DFT results

Calculations on Zn substituting for Nb in Li3NbO4 in I-43m (1 in 4) with PBEsol yield an energy of substitution of 10.82 eV. With r2SCAN, we obtain for the (11-20) surface of Mg2Cd3S5 in R-3m (3.8 Å film) an average nearest-neighbour interatomic distance of 2.430 angstrom, a separation of the film's two opposite outermost atomic planes of 2.170 angstrom and a separation of the closest pair of atoms of 2.393 angstrom. With LDA, we obtain for S substituting for O (site 2 of 2) in K3YB2O6 in Pnnm (1 in 24) (remark: doubtful: it includes the strain energy of another functional's geometry) an energy of substitution of 3.67 eV. With LDA, we obtain for the rhombohedral Bi$_{2}$Sb$_{2}$Te$_{3}$ (11$\bar{2}$0) surface in R$\bar{3}$m (4.4 Å film) (remark: doubtful: it includes the strain energy of another functional's geometry) an E$_{surf}$ of 0.38 J/m2. With PET-MAD-S 1.6 (machine-learned potential), we obtain for indium substituting for silver (site 1 of 2) in tetragonal Zn$_{12}$Ag$_{3}$Ti in P4/mmm (1 in 6) an energy of substitution of 0.53 eV. With PBEsol, we obtain for a neutral platinum monovacancy (next to 2 Co, 6 Ni and 4 Pt) in tetragonal Ni$_{5}$Pt$_{6}$Co in P4/mmm (48-atom cell) a near-Fermi-level density of states (DOS, window half-width ≈ 0.4 eV) of 1.432 states/eV per atom, a near-E$_{F}$ spin polarization of -41.23 %, a cell spin magnetic moment of 30.29 Bohr magnetons and a maximum local spin moment of 2.017 Bohr magnetons. Measurements on undoped La2Se3 (I-43d) find a band gap of 2.3 eV. With WC, we obtain for P substituting for Se in La2Se3 in R-3c (16.7% P) a calculated largest gap near E$_{F}$ of 1.411 eV and a calculated gap between the highest occupied and lowest unoccupied levels of 0.197 eV. Calculations on a (0 1 0) slab of monoclinic strontium metavanadate (SrV$_{2}$O$_{6}$) in C2/m (5.4 Å film) with r2SCAN yield a calculated energy band gap of 2.57 eV.